Crystal  Space group  Case  Method  Remark  Result
YScGe  P-62m  -  r2SCAN  -  theoretical VBM–CBM gap 0.00 eV
Ba3ZnSi2  P21/c  -  r2SCAN  -  non-SOC r2SCAN band gap 0.53 eV
Li2CaCdSb2  Pmc21  -  HSE06  -  theoretical VBM–CBM gap 0.94 eV
TlInGa2F8  P-3m1  -  r2SCAN  -  theoretical smallest direct gap 3.68 eV; theoretical energy gap including spin-orbit interaction 3.56 eV
Au4InBi  Cmcm  -  r2SCAN  -  modulus of the bismuth nuclear quadrupole coupling e²Qq/h 99.8 MHz; highest NQR transition frequency for Bi 16.6 MHz
BaCa3Mg4  P4/mmm  -  r2SCAN  -  450 nm reflectance 56 %; 550 nm reflectance 57 %; 633 nm reflectance 57 %; 650 nm reflectance 57 %
FrK2TaPo4  I-42m  -  r2SCAN+rVV10  -  average atomic basin volume of francium from Bader analysis 44.2 Å³; average atomic basin volume of potassium from Bader analysis 24.8 Å³; average atomic basin volume of tantalum from Bader analysis 20.9 Å³; average atomic basin volume of polonium from Bader analysis 59.1 Å³
MgZr3C  Cmcm  -  r2SCAN  metallic, and in good metals electrons carry most of the heat  ratio of bulk to shear moduli (K/G) 1.73; longitudinal sound velocity 5.78 km/s; vt 3.30 km/s; vm 3.67 km/s; Debye temperature TD 406 K; minimum phonon thermal conductivity 0.95 W m-1 K-1
NiFeBr6  C2/m  -  r2SCAN+U+rVV10  -  theoretical VBM–CBM gap 0.00 eV
KLuCoO3  Cmcm  -  r2SCAN+U  -  modulus of the lutetium nuclear quadrupole coupling e²Qq/h 1555 MHz; highest NQR transition frequency for Lu 306 MHz; Co-site Vzz 9.19 ×10²¹ V/m²; η of the EFG at Co 0.31; modulus of the cobalt nuclear quadrupole coupling e²Qq/h 93.3 MHz; highest NQR transition frequency for Co 19.8 MHz
Ca4InSi3  Pmm2  -  r2SCAN  -  closest Si–Si contact distance 2.50 Å; dNN(In–Si) 2.66 Å; dNN(Ca–Si) 3.08 Å; dNN(Ca–In) 3.17 Å
Pd2PtAg5  Pbam  -  r2SCAN  -  average atomic basin volume of palladium from Bader analysis 16.6 Å³; average atomic basin volume of platinum from Bader analysis 18.7 Å³; average atomic basin volume of silver from Bader analysis 15.7 Å³
CsRbZn2Sb2  P-3m1  -  HSE06  -  theoretical VBM–CBM gap 1.24 eV
Sc3Se4  R-3m  -  r2SCAN+rVV10  -  lightness in the CIE L*a*b* color space 59; CIELAB a* 2; b* coordinate in CIELAB colour space -7; chroma (C*ab) 7
Heusler Pd2ZrAl  -  -  r2SCAN  -  volume-specific absorption cross-section σ_abs/V of a small sphere in H₂O (400–700 nm) 18 μm²/μm³; volume-specific absorption cross-section σ_abs/V of a small sphere in H₂O (700–1350 nm) 8.7 μm²/μm³
Ga5Al  Cmmm  -  r2SCAN  -  volume-specific absorption cross-section σ_abs/V of a small sphere in H₂O (400–700 nm) 1.7 μm²/μm³; volume-specific absorption cross-section σ_abs/V of a small sphere in H₂O (700–1350 nm) 0.55 μm²/μm³
VW4Cr5  P4/mmm  -  r2SCAN  -  lightness in the CIE L*a*b* color space 81; CIELAB a* 0.00; b* coordinate in CIELAB colour space 2; chroma (C*ab) 2
Hf3PdAu2Al3  P-62m  -  r2SCAN  -  lightness in the CIE L*a*b* color space 76; CIELAB a* 2; b* coordinate in CIELAB colour space -2; chroma (C*ab) 3
UNH  R-3m  -  r2SCAN  -  density of states at the Fermi level 0.44 per eV per atom
V3CoNi2  P4/mmm  -  r2SCAN  -  dNN(V–Co) 2.51 Å; closest Ni–Ni contact distance 2.53 Å; closest V–V contact distance 2.53 Å
NaNiIO6  P312  -  r2SCAN  -  bandgap pressure coefficient αP 5.2 meV/GPa; theoretical band gap volume deformation potential -0.27 eV; theoretical volume deformation potential of the minimum direct band gap -0.72 eV; hydrostatic bulk modulus 51.3 GPa
NaH3As2O7  C2/m  -  r2SCAN  -  Na-site Vzz -0.93 ×10²¹ V/m²; η of the EFG at Na 0.39; modulus of the sodium nuclear quadrupole coupling e²Qq/h 2.33 MHz; highest NQR transition frequency for Na 1.20 MHz
Fe3NiIr2  Cmmm  193Ir nuclear gamma resonance (NGR) spectrum  r2SCAN  -  Ir Mössbauer shift δ (w.r.t. Ir metal) 0.73 mm/s
Y6SnSe4  Cmcm  -  r2SCAN+rVV10  -  average atomic basin volume of yttrium from Bader analysis 18.4 Å³; average atomic basin volume of tin from Bader analysis 44.5 Å³; average atomic basin volume of selenium from Bader analysis 31.2 Å³
Ac3PN5  I4/mcm  -  r2SCAN  -  Ac 6d PDOS per atom integrated over occupied states 1.3; normalized first moment of the occupied Ac 6d projected density of states about EF -2.57 eV; Ac 5f PDOS per atom integrated over occupied states 0.4; normalized first moment of the occupied Ac 5f projected density of states about EF -2.09 eV; P 3p PDOS per atom integrated over occupied states 1.1; normalized first moment of the occupied P 3p projected density of states about EF -4.73 eV
Co5Si  Pmmn  -  r2SCAN  -  logarithmic volume derivative of the magnetic moment 0.48; hydrostatic bulk modulus 190 GPa
BaPdZnAl  R3m  -  r2SCAN  -  unscreened free-carrier plasma energy ħω_p 4.93 eV; minimum unscreened plasma energy over polarizations 2.12 eV; energy of the lowest-lying plasmon 2.92 eV; extent of the optically clear region above the plasmon energy 0.00 eV; plasmonic quality factor −ε1/ε2 at 633 nm 0.68; solar-weighted absorptance of an optically thick sample 40 %
SrMg5Sn3  Cmcm  -  r2SCAN  -  solar-weighted absorptance of an optically thick sample 46 %; luminous transmittance of a 10 nm thick film 12 %; width of the photon-energy range with hyperbolic dispersion 0.00 eV; average interband contribution to Im(ε) in the 800–2500 nm range 7.8
FeSb2 (iron diantimonide)  Pnnm  -  r2SCAN  -  3d-projected local density of states at the Fermi level per eV per iron atom 0.37; 5s-projected local density of states at the Fermi level per eV per antimony atom 0.009; 5p-projected local density of states at the Fermi level per eV per antimony atom 0.090
PdAuZnAl  F-43m  -  r2SCAN  -  Pd 4d PDOS per atom integrated over occupied states 9.5; normalized first moment of the occupied Pd 4d projected density of states about EF -3.55 eV; Au 5d PDOS per atom integrated over occupied states 9.7; normalized first moment of the occupied Au 5d projected density of states about EF -5.77 eV; Zn 3d PDOS per atom integrated over occupied states 10; normalized first moment of the occupied Zn 3d projected density of states about EF -7.93 eV
RuPt5  P4/mmm  -  r2SCAN  -  ΔEf -0.01 eV per atom
K2La2PaSe6  C2/m  -  r2SCAN+rVV10  -  ΔEf -1.95 eV per atom